First-principles data

We ran LAK on r2SCAN geometries on an O atom (bonded to 2 In, 1 Ga and 1 Zn; 3.10 Å from the defect) at interstitial H (charge +1; as a hydroxyl; nearest metals Zn at 2.2 Å, Zn at 2.4 Å, In at 2.5 Å, Ga at 2.7 Å and Ga at 2.8 Å) in InGaZnO4 (amorphous) (remark: such values missed their lab check; a learned potential made the glass) and found that its electric quadrupole coupling constant C_Q of the O-17 nucleus is 2.57 MHz.